Formula, Space group, System, Method, Remark, Result
otherwise clean Si(001)-2×1, -, "reaction SiH2CH3* → SiH2* + CH3* (decomposition of an adsorbed fragment; the group's CH3 moves to a surface Si atom that is bonded to its site, and its Si atom bonds to a surface Si atom that is bonded to its site) at neighbouring atoms of two dimers in one row (Si-SiH2CH3 and Si-H), 2.36 nm² cell", HSE06-D3(BJ)//r2SCAN+rVV10, not checked against measurements; a bare dimer is flat rather than buckled in some state, "net energy change on reaction, ΔE -0.20 eV; reaction energy to the product, at the best site found -0.85 eV"
gamma-InSe, R3m, "F on Se's site, on the 3a site with 3 In neighbours at a mean 2.65 Å", G0W0@r2SCAN + r2SCAN+rVV10 relaxation energies, not converged with the cell's size; not checked against measurements, transition level (+/-) above Ev 1.02 eV
a Si dangling bond (backed by two Si and one O) near the interface of HfO2/nitrided SiO2 on Si(001), -, "0.4 Å into the Si from interface 1, the upper (001) face of Si against SiO2", hybrid DFT (HSE06), one site in one model; shallow levels aren't counted, stable charge state q for EF = EV (Si) 1 e; q at EF = E_CBM of Si -1 e
reaction CH2CHCHCH* + O* → CHCHCHCH* + OH* on the Ru(0001) surface, -, -, rev-vdW-DF2, not checked against measurements, reaction energy for separately adsorbed reactants and products 0.28 eV
gas-phase ion-pair formation e⁻ + Rh(thd) → Rh⁺ + thd⁻ + e⁻, -, "thd: 2,2,6,6-tetramethyl-3,5-heptanedionato", r2SCAN-D4//ωB97X-D3(BJ), not checked against measurements; a ground state's spin is unsure; an atom's spin-orbit lowering may be too small, thermochemical threshold at 0 K 8.37 eV
amorphous In-Ga-Zn oxide (In:Ga:Zn = 2:1:1), -, "In atom (bonded to 6 O; to 5 O without the defect; 2.90 Å from the defect) at interstitial H (charge -1; as a hydroxyl; nearest metals Zn at 2.4 Å, Ga at 2.9 Å, In at 2.9 Å, In at 2.9 Å and In at 3.0 Å)", HSE06 on r2SCAN geometries, "such values missed their lab check, which had only other elements; a learned potential made the glass; it may ionize in a larger cell; metals trap two of the electrons, and in HSE06 such forms are almost never as stable as charge +1", quadrupole coupling constant C_Q of ¹¹⁵In -326 MHz
the gas-phase dissociation ZnHBr⁺ → ZnBr⁺ + H, -, -, ωB97M-V//ωB97X-D3(BJ), not checked against measurements, reaction energy for dissociation at 0 K 1.56 eV
gas-phase reaction HfHCl3⁻ → HfHCl2⁻ + Cl, -, -, ωB97M-V//ωB97X-D3(BJ), not checked against measurements, reaction energy for dissociation at 0 K 5.36 eV
N_O in amorphous Ga-Zn oxide (Ga:Zn = 2:1), -, at an O site with original bond lengths of 1.81 and 1.88 Å (Ga–O) and 1.99 Å (Zn–O), hybrid DFT (HSE06), "a learned potential made the glass; not checked against measurements, and a related check on crystals missed; a single hole may be bound too weakly; one site in one model", donor level (+/0) below Ec 1.66 eV; acceptor level (0/-) below Ec 0.99 eV; donor level (+/0) above Ev 1.65 eV; acceptor level (0/-) above Ev 2.32 eV
[Fe(NH3)2(H2O)4]³⁺ dissolved in water, -, total spin 5/2 in an octahedral environment, ωB97M-V/SMD//B3LYP-D4 with no outer waters, -, "IAO charge on Fe 1.98 e; IAO group charge q(NH₃), mean per ammine ligand 0.22 e; mean IAO fragment charge per aquo ligand 0.15 e; net atomic charge of the most positive H from IAO population analysis 0.456 e; Nα − Nβ on Fe 4.39"
solid Y(C9H19N2)(C5Me5)2 (C9H19N2 has SMILES CCC(=NC(C)C)[N-]C(C)C), -, "P21/c phase, molecular solid, 4 formula units in each primitive cell", rev-vdW-DF2, this method missed its lab check on differences between like compounds; this functional's sublimation energies depend on the pseudopotentials, electronic energy change on sublimation (no vibrational terms) 152.4 kJ mol⁻¹; ΔH_sub(298 K) estimated as ΔE_static − 2RT 147.5 kJ mol⁻¹; energy required to separate the crystal into isolated molecules frozen at their crystal geometry 157.2 kJ mol⁻¹; intramolecular energy change on going from the crystal conformation to the relaxed gas-phase conformation -4.8 kJ mol⁻¹
elementary step SiCl3N(C(CH3)(NCH3))(CH3)* → SiCl2N(C(CH3)(NCH3))(CH3)* + Cl* on CsCl-structured RuSi(110) with mixed Ru/Si termination, -, -, harmonic transition-state theory on r2SCAN+rVV10//rev-vdW-DF2, "the same calculation in rev-vdW-DF2 missed its lab check on barriers; an adsorbed state has a lower form, perhaps behind a barrier; a lower, chelated state may have been missed", log10(kf/s⁻¹) at 200 °C 3.4; log10(kf/s⁻¹) at 300 °C 4.9; log10(kf/s⁻¹) at 400 °C 6.0